Crystal & Case & experiment & Functional & Result \\
\hline
w-BN & (10$\bar{1}$0) surface plane, 6.6 Å thick film & BN (cubic, F-43m): electron affinity = -0.3 eV & LDA & electron affinity 1.8 eV \\
Al$_5$GaSe$_4$S$_2$ & ultrathin sheet & - & PET-OMat-S (machine-learned potential) & energy of mixing from Ga3Se2S and Al3Se2S as such sheets 0.858 meV/atom \\
TiSnS$_4$ & (110)-oriented film, slab thickness of about 8 Å, indexed in the ordered cell, S atoms nearest the surface replaced with Te & - & r2SCAN & electron affinity 5.5 eV \\
AgGaS2 & (110) film, about 8 Å thick (on the ordered crystal's own axes), with Te for the outermost S & - & r2SCAN & theoretical smallest direct gap 2.120 eV \\